Computed values

- InAs:Si (F-43m, [Si] = 1.1×10²¹ cm⁻³, 6.25% of the In sublattice), neutral dopant repeated periodically, cell clamped at the dopant-free r2SCAN+rVV10 lattice, SO coupling ignored: r2SCAN (remark: not checked against measurements) scattering potential of the dopant for conduction electrons (product of cell volume and r.m.s. matrix element, wave vector change 1.03 Å⁻¹, 1.19 eV from the band edge) 56 eV Å³
- isolated neutral Re–Bi atom pair, different orbitals for different spins, lowest state found: scalar-relativistic r2SCAN (remark: spin-contaminated, so the true ground state's may differ) net unpaired electron count at an internuclear distance of 0.45 Å 0.00, net unpaired electron count at an internuclear distance of 1.8 Å 0.00, net unpaired electron count at an internuclear distance of 2.2 Å 2, net unpaired electron count at an internuclear distance of 2.4 Å 2
- Ag(H$_2$O)$_5$+ + C$_6$H$_4$N$_3$- = Ag(C$_6$H$_4$N$_3$)(H$_2$O) + 4 H$_2$O (in aqueous solution), ligand, in any protonation state: benzotriazole: ωB97M-V/SMD//B3LYP-D4 with no outer waters (remark: this method missed its lab check; the method's mean absolute error on like measurements is 8.1 log units; a structure keeps a stray imaginary mode) log10 of the association constant at 25 °C 10.1, standard molar Gibbs energy of reaction at 25 °C -57.8 kJ mol⁻¹
- gas-phase reaction of Al(CH$_3$)$_3$ with CH$_3$CH(CH$_3$)OH to form Al(CH$_3$CH(CH$_3$)O)(CH$_3$)$_2$ by proton transfer and CH$_4$ elimination: ωB97M-V//ωB97X-D3(BJ) ratio of the Eckart tunneling-corrected to the uncorrected rate constant for the highest TS at 100 °C 1, ratio of the Eckart tunneling-corrected to the uncorrected rate constant for the highest TS at 200 °C 1, ratio of the Eckart tunneling-corrected to the uncorrected rate constant for the highest TS at 300 °C 1, ratio of the Eckart tunneling-corrected to the uncorrected rate constant for the highest TS at 400 °C 1
- surface reaction Ti(CH3)Cl3* + AlCl3* → Ti(CH3)Cl2* + AlCl4* on the Al-terminated γ-TiAl(110) surface: harmonic transition-state theory on optB88-vdW//rev-vdW-DF2 (remark: the same calculation in rev-vdW-DF2 missed its lab check on barriers; further bonds break past the saddle) log10 k$_{fwd}$ (s⁻¹ per site, unit coverages) at 200 °C 5.0, log10 k$_{fwd}$ (s⁻¹ per site, unit coverages) at 300 °C 6.3, log10 k$_{fwd}$ (s⁻¹ per site, unit coverages) at 400 °C 7.3, log10 of the backward rate constant in site⁻¹ s⁻¹ at 300 °C and unit coverages 12.5
- [WO$_2$F$_2$(H$_2$O)$_2$] dissolved in water, six-coordinate, distorted octahedral, singlet spin state: ωB97M-V/SMD//B3LYP-D4 with no outer waters lowest Wiberg index of any tungsten–fluorine bond 0.62, max. WBI(W–F) 0.63, minimum W=O Wiberg bond order 1.71, greatest Wiberg BO of any W–oxo bond 1.72, minimum tungsten–water Wiberg bond index 0.21, largest Wiberg index between tungsten and any aqua ligand 0.23
- dissociation of adsorbed NH$_2$NH into adsorbed NHNH and H on Mo(111): harmonic transition-state theory on r2SCAN+rVV10//rev-vdW-DF2 (remark: the same calculation in rev-vdW-DF2 missed its lab check on barriers) log10 of the forward rate coefficient in s⁻¹ at 200 °C 5.8, log10 of the forward rate coefficient in s⁻¹ at 300 °C 7.1, log10 of the forward rate coefficient in s⁻¹ at 400 °C 8.0, log10 of the backward rate constant in site⁻¹ s⁻¹ at 300 °C and unit coverages 3.5
- Mo adatom on a free-standing 1H-MoSe$_2$ monolayer with two neighbouring V_Se2 column vacancies, top and bottom Se missing in each: HSE06+rVV10 on r2SCAN+rVV10 geometries (remark: the same calculation in r2SCAN+rVV10 missed its lab check) adsorption energy at the most stable site, relative to the isolated atom (positive = bound) 4.81 eV, E$_{TS}$ − E$_{free}$ atom for penetration through the sheet -3.75 eV, energy at the most stable site relative to an adatom on the pristine sheet -3.79 eV, energy of the penetration transition state referenced to the adatom on the pristine sheet -2.74 eV
- GaInZnO$_4$ (R3m, no. 160), point defect P$_{Zn}$: HSE06 (remark: this charge state isn't settled) nearest-neighbour P–O distance, charge state +3 1.55 angstrom, displacement of P from the lattice site in charge state +3 0.18 angstrom
- gas-phase reaction Ti(nPr)(NMe2)3 → Ti(NMe2)3 + nPr: a collision-limit estimate on ωB97M-V//PBE0-D3(BJ) (remark: not checked against measurements) log₁₀ of the upper-bound high-pressure-limit rate coefficient in s⁻¹ at 200 °C -7.1, log₁₀ of the upper-bound high-pressure-limit rate coefficient in s⁻¹ at 300 °C -2.4, log₁₀ of the upper-bound high-pressure-limit rate coefficient in s⁻¹ at 400 °C 0.9
- F_O defect in a-In-Ga-Zn-O with a cation ratio of In:Ga:Zn = 5:1:3, oxygen position formerly bound to zinc (1.99 Å) and indium (2.05, 2.09 Å), electron chemical potential at the CBM, atomic references ½F$_2$ and ½O$_2$: HISS (remark: a learned potential made the glass; not checked against measurements; one site in one model) formation energy at charge +1 -1.27 eV
- ligand exchange in water ([Ni(HO$_2$)(H$_2$O)$_5$]⁺ + HO$_2$⁻ ⇄ [Ni(HO$_2$)$_2$(H$_2$O)$_4$] + H$_2$O), ligand, in any protonation state: peroxide: PBE0-D3(BJ)/SMD//B3LYP-D4 with 12 explicit outer waters (remark: the same calculation in ωB97M-V/SMD missed its lab check; the method's mean absolute error on like measurements is 2.2 log units) log10 of the association constant at 25 °C 2.7